{"formula": "corundum (Al2O3)", "case": "magnesium-copper pair (Mg_Al–Cu_i), charge +1, spin 1/2, about C1 symmetry, nucleus: Cu with 6 O at 1.94 to 2.09 Å, 1 Mg at 2.20 Å and 1 Al at 2.26 Å, part of the defect and with the most spin", "xc": "HSE06", "remark": "transition-metal guests' couplings missed their lab check; much of the isotropic part may be the PAW potential's error; the orbital term is left out, and may be large", "copper-63 hyperfine interaction along the principal axis of weakest coupling [MHz]": 51.3, "⁶³Cu principal hyperfine coupling constant (intermediate in magnitude) [MHz]": -71.4, "largest-magnitude principal value of the ⁶³Cu hyperfine tensor [MHz]": -843, "⁶³Cu Fermi contact term due to core polarisation [MHz]": -214}